Calculated properties

With DFT (r2SCAN), we obtain for CaC2-type lutetium dicarbide a ħω_p of 7.4 eV, a r.m.s. band velocity at the Fermi level of 1.10 ×10⁶ m/s, an electron–phonon coupling-weighted log-average phonon energy ħω_log of 21 meV, a root-mean-square phonon energy ħω_2 weighted by electron–phonon coupling of 46 meV, a λ⟨ω²⟩ of 1300 meV² and an energy below which phonons contribute 50% of the EPC constant λ of 13 meV.
Calculations on ScPd<sub>6</sub>Sb (space group P4/mmm, no. 123) with PBEsol with spin–orbit coupling yield a ħω_p of 3.0 eV, a r.m.s. band velocity at the Fermi level of 0.45 ×10⁶ m/s, an electron–phonon coupling-weighted log-average phonon energy ħω_log of 11 meV, a root-mean-square phonon energy ħω_2 weighted by electron–phonon coupling of 14 meV, a λ⟨ω²⟩ of 42 meV² and an energy below which phonons contribute 50% of the EPC constant λ of 12 meV.
Calculations on Ta<sub>5</sub>Mo<sub>4</sub>Mn (space group P4/mmm, no. 123) with DFT (r2SCAN) yield a ħω_p of 6.7 eV, a r.m.s. band velocity at the Fermi level of 0.77 ×10⁶ m/s, an electron–phonon coupling-weighted log-average phonon energy ħω_log of 19 meV, a root-mean-square phonon energy ħω_2 weighted by electron–phonon coupling of 22 meV, a λ⟨ω²⟩ of 110 meV² and an energy below which phonons contribute 50% of the EPC constant λ of 21 meV.
Calculations on Ru2VGa (space group Fm-3m) with DFT (r2SCAN) yield a ħω_p of 2.1 eV, a r.m.s. band velocity at the Fermi level of 0.42 ×10⁶ m/s, an electron–phonon coupling-weighted log-average phonon energy ħω_log of 22 meV, a root-mean-square phonon energy ħω_2 weighted by electron–phonon coupling of 24 meV, a λ⟨ω²⟩ of 56 meV² and an energy below which phonons contribute 50% of the EPC constant λ of 23 meV.
Calculations on Ba3Sc2Cr2As2O5 (space group I4/mmm) with DFT (PBEsol) yield a plasma frequency per spin channel of 1.2 eV, a density of states at the Fermi level per spin of 0.25 per eV per atom, an electron–phonon coupling constant λ for each spin channel of 1.19 and a transport electron-phonon coupling constant for each spin channel of 1.12.
Calculations on Ni3Sn4 (space group R-3m) with DFT (r2SCAN) yield a ħω_p of 6.2 eV, a r.m.s. band velocity at the Fermi level of 0.87 ×10⁶ m/s, an electron–phonon coupling-weighted log-average phonon energy ħω_log of 14 meV, a root-mean-square phonon energy ħω_2 weighted by electron–phonon coupling of 16 meV, a λ⟨ω²⟩ of 63 meV² and an energy below which phonons contribute 50% of the EPC constant λ of 14 meV.
Calculations on lithium superoxide (space group Immm, no. 71) with DFT (r2SCAN) yield a ħω_p of 3.4 eV, a r.m.s. band velocity at the Fermi level of 0.35 ×10⁶ m/s, an electron–phonon coupling-weighted log-average phonon energy ħω_log of 20 meV, a root-mean-square phonon energy ħω_2 weighted by electron–phonon coupling of 26 meV, a λ⟨ω²⟩ of 400 meV² and an energy below which phonons contribute 50% of the EPC constant λ of 19 meV.
With DFT (r2SCAN), we obtain for La<sub>2</sub>RhIn<sub>8</sub> (space group P4/mmm, no. 123) a ħω_p of 4.5 eV, a r.m.s. band velocity at the Fermi level of 0.73 ×10⁶ m/s, an electron–phonon coupling-weighted log-average phonon energy ħω_log of 10 meV, a root-mean-square phonon energy ħω_2 weighted by electron–phonon coupling of 12 meV, a λ⟨ω²⟩ of 50 meV² and an energy below which phonons contribute 50% of the EPC constant λ of 10 meV.
With DFT (r2SCAN), we obtain for Zr<sub>4</sub>C<sub>2</sub>SbSe (space group P-6m2, no. 187) a ħω_p of 3.8 eV, a r.m.s. band velocity at the Fermi level of 0.49 ×10⁶ m/s, an electron–phonon coupling-weighted log-average phonon energy ħω_log of 16 meV, a root-mean-square phonon energy ħω_2 weighted by electron–phonon coupling of 26 meV, a λ⟨ω²⟩ of 390 meV² and an energy below which phonons contribute 50% of the EPC constant λ of 15 meV.
Calculations on SrPd<sub>2</sub>Si<sub>2</sub> (space group I4/mmm, no. 139) with DFT (r2SCAN) yield a ħω_p of 5.4 eV, a r.m.s. band velocity at the Fermi level of 0.62 ×10⁶ m/s, a sum of the spin-up and spin-down DOS at the Fermi energy of 0.54 per eV per atom, a dimensionless electron–phonon coupling (EPC) strength λ of 0.57, an electron–phonon transport coupling constant λ<sub>tr</sub> of 0.61 and a phonon energy at which the cumulative transport electron-phonon coupling reaches half its total of 12 meV.
Calculations on LaMg<sub>2</sub>Sb<sub>2</sub> (space group P-3m1, no. 164) with PBEsol with spin–orbit coupling yield an a-axis plasma energy of 3.9 eV and a plasma frequency ω<sub>p</sub> along c of 1.1 eV.
With DFT (r2SCAN), we obtain for CaPd5As2 (space group Immm) an a-axis plasma energy of 3.0 eV, a plasma energy ħω_p in the b direction of 3.6 eV and a plasma frequency ω<sub>p</sub> along c of 3.4 eV.
Calculations on Nb<sub>2</sub>CS MAX phase (space group P6<sub>3</sub>/mmc, no. 194) with DFT (r2SCAN) yield a ħω_p of 4.9 eV, a r.m.s. band velocity at the Fermi level of 0.53 ×10⁶ m/s, a sum of the spin-up and spin-down DOS at the Fermi energy of 0.46 per eV per atom, a dimensionless electron–phonon coupling (EPC) strength λ of 0.93, an electron–phonon transport coupling constant λ<sub>tr</sub> of 1.02 and a phonon energy at which the cumulative transport electron-phonon coupling reaches half its total of 16 meV.
Calculations on MgZrRh4Zn2 (space group P4/mmm) with DFT (r2SCAN) yield a ħω_p of 4.8 eV, a r.m.s. band velocity at the Fermi level of 0.61 ×10⁶ m/s, a sum of the spin-up and spin-down DOS at the Fermi energy of 0.35 per eV per atom, a dimensionless electron–phonon coupling (EPC) strength λ of 0.18, an electron–phonon transport coupling constant λ<sub>tr</sub> of 0.19 and a phonon energy at which the cumulative transport electron-phonon coupling reaches half its total of 16 meV.
With DFT (r2SCAN), we obtain for Sr<sub>3</sub>Pd<sub>2</sub>P<sub>4</sub> (space group C2/m, no. 12) a ħω_p of 3.2 eV, a r.m.s. band velocity at the Fermi level of 0.49 ×10⁶ m/s, an electron–phonon coupling-weighted log-average phonon energy ħω_log of 15 meV, a root-mean-square phonon energy ħω_2 weighted by electron–phonon coupling of 19 meV, a λ⟨ω²⟩ of 230 meV² and an energy below which phonons contribute 50% of the EPC constant λ of 15 meV.
With DFT (r2SCAN), we obtain for Mg4RhPtSi2 (space group P-6m2) a ħω_p of 4.8 eV, a r.m.s. band velocity at the Fermi level of 0.96 ×10⁶ m/s, a sum of the spin-up and spin-down DOS at the Fermi energy of 0.16 per eV per atom, a dimensionless electron–phonon coupling (EPC) strength λ of 0.17, an electron–phonon transport coupling constant λ<sub>tr</sub> of 0.17 and a phonon energy at which the cumulative transport electron-phonon coupling reaches half its total of 21 meV.